Calculations on Ga3AlN2Sb2 [Cmm2, no. 35] with HSE yield a lowest optical-branch frequency at the BZ center (negative for an imaginary mode) of -207.1 cm⁻¹.
With r²SCAN, we obtain for C54 RuAl2 (+0.5% biaxial strain in the (100) plane) an average volume per atom of 13.8 Å^3/atom.
With r²SCAN+D3(BJ), we obtain for Ga4Al4TeSe7 [P3m1] (-1% uniaxial strain along [11-20]) (remark: without LO-TO splitting) a highest optical phonon frequency at Γ of 461 cm⁻¹.
Calculations on MgCN2 [I-42d, no. 122] with DD-RSH-CAM yield a calculated minimum vertical band gap of 7.617 eV.